| crystal | space group | case | method | remark | result |
|---|---|---|---|---|---|
| Ga4SnO8 | C2/m | Cu interstitial | a hydrogen-like model (on r2SCAN's band mass) | a hydrogen-like estimate | depth of the donor charge transition level from the CBM 0.04 eV |
| TlAgHgSe3 (31-1) | Cm | - | r2SCAN | - | surface energy σ 0.25 J m-2 |
| NaNd(CO3)2 | Pmc2_1 | - | r2SCAN | 4f levels left out | computed energy gap 4.38 eV |
| CaZrAs2 (10-14) | R-3m | - | r2SCAN | - | surface energy σ 0.63 J m-2 |